Calculated properties

r2SCAN+rVV10 predicts that a slab model of the orthorhombic Pca21 ZrO2 (001) surface (free-standing, 6 cation layers) (polar axis c, with 1 × (3 O replaced by 2 N) on each face per 27 Å² cell, faces named by its polarization as cut) (remark: not checked against measurements; the film left that phase as it relaxed, and what it became depends on the search) has a mean bond length of nitrogen with 4 cation neighbours on the positively polarised face of 2.17 Å, an average net atomic charge (Bader) of nitrogen with 4 cation neighbors at the polarization's positive face of -1.73 e, a mean bond length of oxygen with 2 cation neighbours on the positively polarised face of 2.05 Å, an average net atomic charge (Bader) of oxygen with 2 cation neighbors at the polarization's positive face of -1.30 e, a mean bond length of oxygen with 3 cation neighbours on the positively polarised face of 2.09 Å and an average net atomic charge (Bader) of oxygen with 3 cation neighbors at the polarization's positive face of -1.32 e.